hydrogen interstitial (H_i) in low-density amorphous InGaZnO$_{4}$, density 4.75 g/cc, 168-atom supercell, sample 2; DD-PBE0 + transition-state theory with r2SCAN prefactors (remark: a learned potential made the glass; the activation energy is too high, to judge by measurements); log10 defect diffusivity (cm²/s), 100 °C, E$_{F}$ at conduction band minimum, trapping at q = -1 -34.8; log10 defect diffusivity (cm²/s), 200 °C, E$_{F}$ at conduction band minimum, trapping at q = -1 -27.7; log10 defect diffusivity (cm²/s), 300 °C, E$_{F}$ at conduction band minimum, trapping at q = -1 -23.1; log10 defect diffusivity (cm²/s), 400 °C, E$_{F}$ at conduction band minimum, trapping at q = -1 -19.9